DFT results

Pd3Bi2S2 (space group I213), (110) surface, ending in Pd over S by r2SCAN meta-GGA → work function 4.61 eV
Co3GaAl2 (space group P4/mmm), Al and Ga on each other's sites, charge: 0 by r2SCAN meta-GGA → energy to exchange two nearby atoms 0.01 eV
Ca3Ag3Al (space group C2/m), (100) face, outermost layer CaAl, subsurface Ag by r2SCAN meta-GGA → surface energy 0.84 J/m²
LiTlS (space group P4/nmm), interstitial Li by r²SCAN+rVV10 with HSE06 band edges → transition level above valence band (+1/0) 1.51 eV, transition level below conduction band (+1/0) 0.00 eV
Ag3SbO4 (space group P4122), (110) surface, ending in AgO over SbO2 by r2SCAN meta-GGA → surface energy 0.68 J/m²
K3Na2SnP3 (space group Cmce), C atom occupying a P lattice site, Wyckoff site 8f, x = 0, y = 0.2, z = 0.41 by r²SCAN+rVV10 with HSE06 band edges → zero phonon line (hole capture at charge -1) 1.22 eV, relaxation energy (hole capture at charge -1) 0.38 eV, mean phonon energy (hole capture at charge -1) 29 meV, lower bound on the Huang Rhys factor (hole capture at charge -1) 13.5, classical barrier to nonradiative capture (hole capture at charge -1) 0.45 eV, emission peak if radiative (hole capture at charge -1) 0.83 eV
vacancy-ordered double perovskite Cs2TeI6, Sr atom occupying a Cs lattice site, chemical potentials set by the host's decomposition products by r²SCAN+rVV10 with HSE06 band edges (remark: further charges may be stable) → formation energy with Fermi level in mid gap 1.10 eV
In2Ge2O7 (space group Fd-3m), Sb atom occupying a Ge lattice site by r²SCAN with HSE06 band edges (remark: further charges may be stable) → transition level above valence band (+1/0) 3.08 eV, transition level below conduction band (+1/0) 0.01 eV
Ir3S8 (space group R-3), (10-11) face, outermost layer S, subsurface S and 2 Ir by r2SCAN meta-GGA → work function 4.88 eV
LaTaO4 (space group Cmc2_1), (010) face, outermost layer O, subsurface La by r2SCAN meta-GGA → outer atoms move out from slab middle (O) -0.11 Å
ZnTi6N4 (space group Cmcm), (010) face, outermost layer 2 Ti, subsurface Zn by r2SCAN meta-GGA → work function 4.03 eV
ordered Mg0.75Cd0.25O (space group Pmn2_1), (100) face, outermost layer MgCdO2, subsurface O, from the bulk band edges by r2SCAN meta-GGA → electron affinity 3.22 eV